Zr2P2TeS (space group P4mm), no spin / r2SCAN meta-GGA / heat of formation: -1.20 eV atom⁻¹